Calculated properties

At the transition-state theory on optB88-vdW//r2SCAN+rVV10 level, the reaction [C4H9S]* + TaCl5 → Cl* + [C4H9S]TaCl4 at a full inhibitor layer of butanethiol (bound by BuSH → C4H9S* + ½ H2; 6.1 per nm²), less one molecule per cell, on bare W(110) surface (1.48 nm² cell, gas at 10 Pa) (remark: not checked against measurements; from a constrained structure, not a true saddle; other bonds change too; the adsorbed precursor is ionized, so this holds only at about one per cell; the reference layer relaxed to a lower form; the top may be a constrained point on the way into the layer; with estimated vibrations) shows an Arrhenius activation energy referenced to the adsorbed state at 400 °C of 1.28 eV and a lg(k/s⁻¹) for the reaction starting from the adsorbed state, 400 °C of 2.8.

According to transition-state theory on rev-vdW-DF2//r2SCAN+rVV10, the reaction Hf(NMe2)4 → HfC8H24N4(H)* (in which the surface's O-H bond parts, with what it took from the surface in brackets; Hf(NMe2)4 = tetrakis(dimethylamido)hafnium) at a full inhibitor layer of CF3C2H4SH (bound by CF3C2H4SH + OH* → C3H4SF3* + H2O; 3.3 per nm²) on non-crystalline HfO<sub>2</sub> with 6.7 surface OH groups per square nanometer (1.19 nm² cell, gas at 10 Pa) (remark: not checked against measurements; from a constrained structure, not a true saddle; one patch of a glass that a learned potential made; with estimated vibrations) has an Arrhenius activation energy referenced to the adsorbed state at 250 °C of 0.37 eV, a lg(k/s⁻¹) for the reaction starting from the adsorbed state, 250 °C of 6.3, a log10 of the reverse rate constant in s⁻¹ at 250 °C of 7.7 and a log10 of the site-normalized forward reaction rate in s⁻¹ at 250 °C, treating the reaction as irreversible of -3.1.

According to transition-state theory on r2SCAN+rVV10, the reaction C4H3S* + H2 → thiophene + H* at a full inhibitor layer of thiophene (bound by thiophene → C4H3S* + ½ H2; 3.9 per nm²) on TiN (100), bare (1.78 nm² cell, gas at 10 Pa) (remark: this method missed its lab check on layers' densities and losses) has an Arrhenius activation energy referenced to the adsorbed state at 250 °C of 0.56 eV, a log10 of the pre-exponential factor for the reaction from the adsorbed state in s⁻¹ at 250 °C of 11.8, a lg(k/s⁻¹) for the reaction starting from the adsorbed state, 250 °C of 6.4, a log10 of the reverse rate constant in s⁻¹ at 250 °C of 7.3 and a log10 of the reaction probability per impingement at T = 250 °C of -7.2.

At the transition-state theory on r2SCAN+rVV10 level, the reaction [C10H22Si]H* + RuO4 → [C10H22Si]ORuO2(OH)* at a full inhibitor layer of (dimethylamino)dimethyl(octyl)silane (bound by SiMe2(nOct)(NMe2) + H* → SiC10H23* + C2H7N; 2.8 per nm²), less one molecule per cell, on non-crystalline SiO<sub>2</sub> with 4.1 surface OH groups per square nanometer (1.45 nm² cell, gas at 10 Pa) (remark: not checked against measurements; one patch of a glass that a learned potential made; the reference layer relaxed to a lower form; the slab has a lower form; with estimated vibrations) shows an Arrhenius activation energy referenced to the adsorbed state at 250 °C of 0.86 eV, a log10 of the pre-exponential factor for the reaction from the adsorbed state in s⁻¹ at 250 °C of 12.5, a lg(k/s⁻¹) for the reaction starting from the adsorbed state, 250 °C of 4.2, a log10 of the reverse rate constant in s⁻¹ at 250 °C of -2.3 and a log10 of the reaction probability per impingement at T = 250 °C of -7.9.

According to transition-state theory on r2SCAN+rVV10, the reaction HfCl4 → HfCl3* + Cl* at a full inhibitor layer of pinacolborane (bound by HBpin → BC6H12O2* + ½ H2; 2.7 per nm²), less one molecule per cell, on bare Cu(111) (1.48 nm² cell, gas at 10 Pa) (remark: not checked against measurements; an unconfirmed saddle; the inhibitors move aside, over an unknown barrier; with estimated vibrations) has an Arrhenius activation energy referenced to the adsorbed state at 250 °C of 0.29 eV, a log10 of the pre-exponential factor for the reaction from the adsorbed state in s⁻¹ at 250 °C of 13.1, a lg(k/s⁻¹) for the reaction starting from the adsorbed state, 250 °C of 10.3, a log10 of the reverse rate constant in s⁻¹ at 250 °C of 6.3 and a log10 of the site-normalized forward reaction rate in s⁻¹ at 250 °C, treating the reaction as irreversible of 4.1.

At the transition-state theory on rev-vdW-DF2//r2SCAN+rVV10 level, the reaction HfCp2Me2 → C12H15Hf* + H* (by C-H scission; HfCp2Me2 = bis(cyclopentadienyl)dimethylhafnium) at a full inhibitor layer of trimethoxy(propyl)silane (bound by Si(nPr)(OMe)3 → SiC6H15O3* + ½ H2; 1.9 per nm²), less one molecule per cell, on bare Ru(0001) surface (1.57 nm² cell, gas at 10 Pa) (remark: not checked against measurements; with estimated vibrations) shows an Arrhenius activation energy referenced to the adsorbed state at 250 °C of 0.48 eV, a lg(k/s⁻¹) for the reaction starting from the adsorbed state, 250 °C of 8.5, a log10 of the reverse rate constant in s⁻¹ at 250 °C of 4.5 and a log10 of the reaction probability per impingement at T = 250 °C of 0.0.